Simulation summary

[r²SCAN] CaMg4GeSb2 (R-3m): theoretical band-gap energy = 0.83 eV
[r2SCAN+U+rVV10] Tl4Fe3Cl12 (I4/m): V/N = 24.8 Å³ per atom